Computed values

CdSnAsP (space group No. 1) was studied in PET-OMat-S (machine-learned potential), where its energy of formation equals -0.10 eV per atom.

Within DFT-PBEsol, barium titanium selenide (BaTiSe3) (space group No. 99) is found to have an energy of formation of -1.46 eV per atom.

Within PET-OMat-S (machine-learned potential), FeCu2 (space group No. 69) (remark: not the ground state) is found to have an energy of formation of 0.11 eV per atom.

Within BLYP, Pt2AgNiSi4 (space group Pm) is found to have an energy of formation of -0.16 eV per atom.

Within DFT (r2SCAN), Cs3KRb2Se6 (space group Imm2) (remark: doubtful: it includes the strain energy of another functional's geometry) is found to have an energy of formation of -1.10 eV per atom.

Within GAM, Ti2PtAl3 (space group No. 194) is found to have an energy of formation of -0.60 eV per atom.

PtW2Te3Se3 (space group No. 146) was studied in LAK (remark: doubtful: it includes the strain energy of another functional's geometry), where its energy of formation equals 0.03 eV per atom.

Pt5Ni4Au (space group No. 123) was studied in DFT (LDA) (remark: doubtful), where its energy of formation equals -0.03 eV per atom.

Mo3Ni5 (space group No. 25) was studied in WC (remark: doubtful: it includes the strain energy of another functional's geometry), where its energy of formation equals 0.04 eV per atom.

Ti2Cu2Co2ZnAl (space group No. 115) was studied in DFT (r2SCAN), where its energy of formation equals -0.27 eV per atom.

Within vdW-DF-cx, MgZrPdCd (space group No. 216) is found to have an energy of formation of -0.41 eV per atom.

Within DFT-PBEsol, CoNiCu6 (space group No. 65) is found to have an energy of formation of 0.09 eV per atom.

GaBN2 (space group P3m1) was studied in RPA@r2SCAN (remark: doubtful: it includes the strain energy of another functional's geometry), where its energy of formation equals -0.53 eV per atom.

Within DFT (r2SCAN), In4Al3P6Sb (space group R3m) is found to have an energy of formation of -0.44 eV per atom.

Within MACE-MPA-0 (machine-learned potential), SnAu2InBi (space group No. 156) is found to have an energy of formation of -0.06 eV per atom.

CoFe3Ni4 (space group P4/mmm) was studied in SCAN+rVV10 (remark: doubtful: it includes the strain energy of another functional's geometry), where its energy of formation equals -0.12 eV per atom.